{"formula": "Ca2InSn", "sg": "P4/mmm", "xc": "HSE12s", "volume [Å³ per atom]": 28.1}
{"formula": "BaVNiP2", "sg": "I-4m2", "xc": "SevenNet-0 (machine-learned potential)", "shear modulus (Hill average) [GPa]": 32.30, "Young's modulus (Hill average) [GPa]": 86.05, "elastic constant C11 [GPa]": 128.2, "elastic constant C12 [GPa]": 73.14, "elastic constant C13 [GPa]": 66.10, "elastic constant C33 [GPa]": 107.0}
{"formula": "Ta2Si", "sg": "I4/mcm", "case": "under uniaxial strain of +2.4% in the [100] direction, other dimensions fixed", "xc": "PBEsol", "density of states within about 0.2 eV of the Fermi level [states/eV per atom]": 0.564, "energy relative to the unstrained cell [meV/atom]": 9.424, "uniaxial stress, positive in tension [GPa]": 7.893}
{"formula": "SrCu2Te2", "sg": "I4/mmm", "case": "under uniaxial strain of +2.4% in the [100] direction, other dimensions fixed", "xc": "BLYP", "calculated band gap [eV]": 0.55}
{"formula": "Hf4RhIn", "sg": "P4/mmm", "case": "+1.2% biaxial strain in the (001) plane", "xc": "HSE06", "volume [Å³ per atom]": 20.6}
{"formula": "Au2Ga2Te3Se", "sg": "C2", "case": "-1.2% biaxial strain parallel to (001)", "xc": "r²SCAN", "energy relative to the unstrained cell [meV/atom]": 1.922, "mean in-plane stress, positive in tension [GPa]": -0.903}
{"formula": "BaMnSO", "sg": "P21/m", "xc": "HSEsol", "magnetic moment [μB per atom]": 0.00}
{"formula": "CdPbGeO4", "sg": "Pmc21", "case": "+0.8% biaxial strain parallel to (100)", "xc": "MACE-MPA-0 (machine-learned potential)", "remark": "without LO-TO splitting", "highest zone-center phonon [cm⁻¹]": 460}